First-principles data

Zr replacing Cu at the (211) twin in θ CuAl2 (one solute atom per 0.74 nm²) was studied in DFT (r2SCAN) (remark: not checked against measurements; a lower, rearranged form isn't counted; the solute relaxes over 1 Å off that site), where its solute binding energy at the most stable site relative to a substitutional site in bulk CuAl2, negative if bound equals -1.23 eV.